Calculated properties

Substitutional Mn on the Ga site (MnGa) in wurtzite GaN [#186] (charge 0, spin 2, about C3v symmetry, nucleus: N with 4 Ga at 1.94 to 1.95 Å, 4.92 Å from the atom with the most spin, mean of 6 alike) was studied in DD-PBE0 on HSE06 geometries, where its isotropic ¹⁴N hyperfine coupling a equals 0.62 MHz, its axial ¹⁴N hyperfine coupling b (A∥ = a + 2b) equals 0.11 MHz, its quadrupole coupling eQVzz/h of ¹⁴N equals -0.13 MHz and its net spin on the atom (in its Voronoi cell) equals 0.006 electrons.
Within PBEsol on HSE06 geometries, a Pt interstitial (Pt$_{\mathrm{i}}$) in β-Si$_3$N$_4$ (charge -1, spin 1/2, about C3h symmetry, nucleus: N with 3 Si at 1.74 to 1.77 Å, 2.55 Å from the atom with the most spin, mean of 3 alike) (remark: this charge is never the stable one) is found to have an isotropic ¹⁴N hyperfine coupling a of 10.6 MHz, an axial ¹⁴N hyperfine coupling b (A∥ = a + 2b) of 4.22 MHz, a quadrupole coupling eQVzz/h of ¹⁴N of -1.42 MHz and a net spin on the atom (in its Voronoi cell) of 0.082 electrons.
Within PBEsol on HSE06 geometries, the vacancy-vacancy pair (VSi–VN) in sinoite (Si$_2$N$_2$O) (charge +1, spin 1, about C1 symmetry, nucleus: N with 1 N at 1.40 Å and 2 Si at 1.82 to 1.95 Å, 5.05 Å from the atom with the most spin) is found to have an isotropic ¹⁴N hyperfine coupling a of 6.03 MHz, an axial ¹⁴N hyperfine coupling b (A∥ = a + 2b) of 10.8 MHz and a net spin on the atom (in its Voronoi cell) of 0.423 electrons.
Within PBEsol on HSE06 geometries, substitutional O on the N site (ON) in c-BN (charge 0, spin 1/2, about Td symmetry, nucleus: N with 4 B at 1.56 to 1.57 Å, 4.6 Å from the atom with the most spin, mean of 8 alike) (remark: this charge is never the stable one; may not be the lowest state of this charge; not fully relaxed; the cell is far too small for this state) is found to have an isotropic ¹⁴N hyperfine coupling a of 9.09 MHz, an axial ¹⁴N hyperfine coupling b (A∥ = a + 2b) of 0.00 MHz, a quadrupole coupling eQVzz/h of ¹⁴N of 0.02 MHz and a net spin on the atom (in its Voronoi cell) of 0.003 electrons.